Q: What does r2SCAN+rVV10 give for La2PTe (space group R-3m)?
A: The L* is 58, the CIELAB a* is -8, the CIE 1976 b* coordinate is -3 and the C* (CIELAB color) is 8.

Task: estimate the DFT (r2SCAN) result for RhPt3 (space group P4/mmm).
Answer: L* 90, CIELAB a* 0.00, CIE 1976 b* coordinate 3 and C* (CIELAB color) 3

Q: What does DFT (r2SCAN) give for Sc2Au (space group Pnma)?
A: The L* is 73, the CIELAB a* is 5, the CIE 1976 b* coordinate is 2 and the C* (CIELAB color) is 5.

Q: What does DFT (r2SCAN) give for PtAg3Au4 (space group Immm)?
A: The L* is 85, the CIELAB a* is 0.00, the CIE 1976 b* coordinate is 9 and the C* (CIELAB color) is 9.

Q: What does r2SCAN+rVV10 give for AuTe2S (space group P-1)?
A: The L* is 78, the CIELAB a* is -2, the CIE 1976 b* coordinate is 1 and the C* (CIELAB color) is 2.

Q: What does DFT (r2SCAN) give for ZrPdP (space group P-62m)?
A: The L* is 72, the CIELAB a* is 0.00, the CIE 1976 b* coordinate is 0.00 and the C* (CIELAB color) is 1.

Q: What does DFT (r2SCAN) give for Ba4PdAu2 (space group C2/m)?
A: The L* is 76, the CIELAB a* is -6, the CIE 1976 b* coordinate is 31 and the C* (CIELAB color) is 32.

Q: What does DFT (r2SCAN) give for Y2Pd4GaSi3 (space group P-4m2)?
A: The L* is 78, the CIELAB a* is -1, the CIE 1976 b* coordinate is 10 and the C* (CIELAB color) is 10.

Task: estimate the DFT (r2SCAN) result for Zr2Rh3Si4 (space group Cmce).
Answer: L* 76, CIELAB a* -1, CIE 1976 b* coordinate 6 and C* (CIELAB color) 6

Task: estimate the DFT (r2SCAN) result for Ba2CaSn6 (space group P-3m1).
Answer: L* 81, CIELAB a* -1, CIE 1976 b* coordinate -1 and C* (CIELAB color) 2

Task: estimate the DFT (r2SCAN) result for MgPd6Cu2 (space group P-3m1).
Answer: L* 82, CIELAB a* 2, CIE 1976 b* coordinate 5 and C* (CIELAB color) 5

Q: What does r2SCAN+rVV10 give for AgGe2TeSe2 (space group Cmc21)?
A: The L* is 62, the CIELAB a* is -5, the CIE 1976 b* coordinate is -9 and the C* (CIELAB color) is 10.